{"formula": "rhombohedral SrAl₂ZrO₆", "sg": "#155", "case": "same cell size and shape as BaAl₂ZrO₆", "xc": "WC", "calculated Eg (direct) [eV]": 3.515}
{"formula": "orthorhombic CaZn₂O₃", "sg": "#71", "case": "pressure: 15 GPa", "xc": "DFT-PBEsol", "calculated Eg (direct) [eV]": 2.200}
{"formula": "tetragonal Pd₃Ni₃GeSi₅", "sg": "#99", "xc": "PET-OMat-S (machine-learned potential)", "bulk modulus B [GPa]": 152}
{"formula": "orthorhombic Cd₃ZnS₃Se", "sg": "#38", "xc": "DFT-r2SCAN", "electron effective mass [m0]": 0.14}